## gaseous NiCl2(NMe3)⁺, quartet, in loosely held pieces, cation of: dichloro(trimethylamine)nickel
ωB97X-D3(BJ) results
shortest nickel–chlorine distance: 2.040 Å
Ni–N separation: 5.392 Å

## gaseous NiCl2(OH2)⁻, doublet, in loosely held pieces, anion of: aquadichloronickel
ωB97X-D3(BJ) results
shortest nickel–chlorine distance: 2.153 Å
Ni–O separation: 3.154 Å